Compound  Space group  Case  Method  Distance between the film's outermost nuclei other than H [Å]  Shortest distance between two atoms other than H [Å]
zinc-blende Si$_{0.5}$Ge$_{0.5}$(110) slab  #216  slab thickness 13.8 Å, H-passivated  DFT (PBEsol)  11.73  2.390
R8 Ge  R-3  (10-10) surface, 6.4 Å film, hydrogen-capped  DFT (PBEsol)  6.597  2.427
SnSi$_{5}$(010) slab  #44  slab thickness 17.8 Å, H-passivated  DFT (PBEsol)  16.06  2.343
Sn2GeSi  R3m  (11-20) surface, 8.5 Å film, hydrogen-capped  DFT (PBEsol)  6.787  2.424
ordered Sn$_{0.5}$Ge$_{0.5}$(001) slab  #51  slab thickness 18.8 Å, H-passivated  DFT (PBE)  16.88  2.577
hexagonal diamond Si(10-11) slab  #194  slab thickness 10.3 Å, H-passivated  DFT (PBEsol)  9.372  2.315
SnSi2  I41/amd  (101) surface, 8.0 Å film, hydrogen-capped  DFT (PBEsol)  6.942  2.334
diamond (C)  -  (110) slab, slab thickness 16.4 Å, H-passivated  DFT (PBE)  15.11  1.524
Si$_{3}$GeSn$_{2}$(100) slab  #44  slab thickness 4.1 Å, H-passivated  r2SCAN meta-GGA  2.266  2.338
zinc-blende SnC(110) slab  -  slab thickness 5.4 Å, H-passivated  DFT (PBE)  3.568  2.175
SnGe$_{2}$(10-11) slab  #164  slab thickness 3.5 Å, H-passivated  DFT (PBE)  0.935  2.484
SnSi3  Fmm2  (010) surface, 19.2 Å film, hydrogen-capped  DFT (PBEsol)  17.91  2.356
GeSi$_{5}$(100) slab  #44  slab thickness 3.9 Å, H-passivated  DFT (PBEsol)  1.934  2.342
ordered Si$_{0.5}$Sn$_{0.5}$(100) slab  #51  slab thickness 12.4 Å, H-passivated  DFT-LDA  10.57  2.333
Ge2Si3  C2/m  (100) surface, 11.4 Å film, hydrogen-capped  DFT (PBE)  10.26  2.352
3C-SiC  F-43m  (110) surface, 18.6 Å film, hydrogen-capped  DFT (PBE)  17.00  1.874